First-principles data

* amorphous In-Ga-Zn oxide (In:Ga:Zn = 2:1:3), O atom (neighbours Ga at 1.85 Å (which has 4 O), In at 2.03 Å (4 O), In at 2.18 Å (5 O); 2.21 Å from the defect) at an O vacancy (charge +2; the missing O was bonded to 3 In and 1 Ga; nearest metals In at 2.2 Å, In at 2.3 Å, In at 2.5 Å, Ga at 2.6 Å and Ga at 3.1 Å): r2SCAN with half a core hole (remark: such values missed their lab check; a learned potential made the glass) O K-edge absorption onset shift relative to the same atom without the defect 0.13 eV, O K-edge absorption centroid shift relative to the same atom without the defect 0.06 eV